Simulation summary

GGA-PBEsol run on SiGe3C6 (space group Cm) (remark: doubtful: the gap is so narrow that the bands may be inverted) finished: hole mass (harmonic mean over directions) = 0.285 m_e
AK13 run on AgHgInSe3 (space group Cm) (remark: doubtful) finished: hole mass (harmonic mean over directions) = 0.255 m_e
r2SCAN-L run on ordered Mg₀.₂₅Cd₀.₅Zn₀.₂₅Te (space group Pmm2, no. 25) finished: hole mass (harmonic mean over directions) = 0.292 m_e
DFT-LDA run on LaYO₂Te (space group I4mm, no. 107) finished: hole mass (harmonic mean over directions) = 0.446 m_e
r2SCAN+rVV10 run on Pb₂ScNbO₆ (space group P4/mmm, no. 123) (remark: doubtful) finished: hole mass (harmonic mean over directions) = 0.486 m_e
HSE run on Rb2MoF4Br2 (space group I4/mmm) (remark: doubtful) finished: hole mass (harmonic mean over directions) = 2.570 m_e
BLYP run on In2H2I3Br (space group Fmm2) finished: hole mass (harmonic mean over directions) = 0.432 m_e
r2SCAN+D3(BJ) run on ordered Cs₁.₅Rb₀.₅CuAs₀.₅P₀.₅ (space group Pm, no. 6) finished: hole mass (harmonic mean over directions) = 1.116 m_e
TASK run on ZnSbS₃ (space group C2/m, no. 12) finished: hole mass (harmonic mean over directions) = 0.703 m_e
r²SCAN run on Cs₂KMoBr₃F₃ (space group Fmm2, no. 42) (remark: doubtful) finished: hole mass (harmonic mean over directions) = 6.346 m_e
optB88-vdW run on MgCd₅Se₄Te₂ (space group P31m, no. 157) finished: hole mass (harmonic mean over directions) = 0.235 m_e
mBEEF run on Ba₂GaVO₆ (space group Fm-3m, no. 225) (remark: doubtful) finished: hole mass (harmonic mean over directions) = 1.388 m_e